DFT results

Q: What does PBEsol give for Zr2ZnIn in P4/mmm?
A: The volume is 19.5 Å³/atom.